Task: estimate the rev-vdW-DF2 result for atomic B on the N-terminated ε-TaN(10-11) surface (1.2 B/nm², most stable site).
Answer: height h of B above the top atoms of the bare surface 0.13 Å, nearest-neighbor B–N distance 1.46 Å, nearest-neighbor B–Ta distance 2.30 Å and net charge on boron (Bader partitioning) 1.05 e